First-principles data

formula, symmetry, case, method, remark, computed bandgap energy [eV], observed
lead zirconate titanate 50/50, Amm2, -, PBE0, "doubtful: the step to a band edge, which was taken from another method's bands, may not hold here", 4.27, -
SnGeO2, P4/nmm, (001)-plane biaxial strain: -3%, LDA, -, 0.29, -
Sn3GeSi2N8, C2, uniaxial strain ∥ [010]: +1.6%, TPSS, -, 0.88, -
Zn3MgHg2Se6, P1, "P1 configuration, 43% heteroatomic pairs", HSE06@PBE, -, 1.49, -
Fe3Li3TeO8, R-3m, -, PBEsol, -, 0.00, -
SnGe5N8, F-43m, -, PBEsol, -, 1.37, -
AuCu3-type lanthanum tristannide, -, -, PBE, -, 0.00, "band gap 0 eV (a metal, no gap)"
AlGaAs2, P1, P1 ordering, HSE06@PBE, -, 1.77, -